Q: What does DFT (LDA) give for the (110) surface of L10 NiCu (P4/mmm) (14.0 Å film) (remark: doubtful: it includes the strain energy of another functional's geometry)?
A: The surface energy is 2.53 J/m².

Q: What does SevenNet-l3i5 (machine-learned potential) give for the (1 1 0) face of lanthanum monoxide (Fm-3m, no. 225) (slab thickness = 10.8 Å)?
A: The surface energy is 0.82 J/m².

Q: What does r2SCAN+rVV10 give for the (1 0 0) face of MgZn4S5 (I-4, no. 82) (slab thickness = 4.3 Å) (remark: doubtful: it includes the strain energy of another functional's geometry)?
A: The surface energy is 0.95 J/m².

Q: What does DFT-PBE give for the (001) surface of rutile GeO2 (P42/mnm) (8.7 Å film)?
A: The surface energy is 1.92 J/m².

Q: What does CHGNet 0.3.0 (machine-learned potential) give for the (100) surface of rutile SnO2 (P42/mnm) (9.7 Å film)?
A: The surface energy is 0.94 J/m².

Task: estimate the PET-OMAD-S (machine-learned potential) result for the (100) surface of MnP-type IrSi (Pnma) (8.3 Å film).
Answer: surface energy 2.77 J/m²

Q: What does revTPSS give for the (11-20) face of wurtzite indium(III) antimonide (slab thickness = 6.9 Å) (remark: doubtful: it includes the strain energy of another functional's geometry)?
A: The surface energy is 0.35 J/m².

Task: estimate the DFT-PBE result for the (001) surface of Cu3Zn2 (Immm) (13.3 Å film).
Answer: surface energy 1.44 J/m²

Q: What does rev-vdW-DF2 give for the (1 0 0) face of WMoN2 (Imm2, no. 44) (slab thickness = 8.6 Å) (remark: doubtful: it includes the strain energy of another functional's geometry)?
A: The surface energy is 2.28 J/m².

Q: What does optB88-vdW give for the (11-20) face of Si2CGe (P3m1, no. 156) (slab thickness = 7.0 Å) (remark: doubtful: it includes the strain energy of another functional's geometry)?
A: The surface energy is 0.96 J/m².

Q: What does DFT-r2SCAN give for the (0 0 1) face of hafnium titanate (C2/m, no. 12) (slab thickness = 13.1 Å)?
A: The surface energy is 0.68 J/m².

Task: estimate the WC result for the (0 0 1) face of B20 manganese silicide (P213, no. 198) (slab thickness = 6.7 Å) (remark: doubtful: it includes the strain energy of another functional's geometry).
Answer: surface energy 2.47 J/m²